SCAN predicts that a neutral Sb vacancy (site 1 of 6) in In3Ga5Sb8 (Pmm2) (32-atom cell) has a calculated HOMO-LUMO energy gap ΔEHL of 0.000 eV.